Li4Rh2HgSi (No. 160), indium substituting for silicon, 1 in 4 by PBEsol => electronic DOS in a window of about ±0.4 eV centered on the Fermi energy 0.365 states/eV per atom
tetragonal WSi2 (No. 139), arsenic substituting for silicon, 25% As by PBEsol => electronic DOS in a window of about ±0.4 eV centered on the Fermi energy 0.271 states/eV per atom
HfTiV2O8 (Cm) by PBEsol => electronic DOS in a window of about ±0.4 eV centered on the Fermi energy 0.270 states/eV per atom, spin polarisation in the vicinity of the Fermi level 89.39 %, max. atomic spin moment ms 0.776 μ_B
ordered Hf0.25Ti0.75Si2 (No. 21), arsenic substituting for silicon (next to 5 Si and 5 Ti), 1 in 24 by PBEsol => electronic DOS in a window of about ±0.4 eV centered on the Fermi energy 0.340 states/eV per atom
Fe2AsCl (No. 99) by rev-vdW-DF2 => electronic DOS in a window of about ±0.4 eV centered on the Fermi energy 0.551 states/eV per atom, spin polarisation in the vicinity of the Fermi level 5.51 %, max. atomic spin moment ms 2.291 μ_B
TaNbWCo9 (No. 160) by RPBE => electronic DOS in a window of about ±0.4 eV centered on the Fermi energy 0.933 states/eV per atom
Ir3Ge7-type Mo3Sb7, cadmium substituting for antimony (7-fold site), 7.14% Cd by PBEsol (remark: doubtful: the average over energy may be far from the value at the Fermi level itself, and can even change the other way) => electronic DOS in a window of about ±0.4 eV centered on the Fermi energy 0.659 states/eV per atom
Ta2AgCu3 (P3m1), W substituting for Ta (next to 3 Ag, 3 Cu and 6 Ta), 12.5% W by PBEsol => electronic DOS in a window of about ±0.4 eV centered on the Fermi energy 0.564 states/eV per atom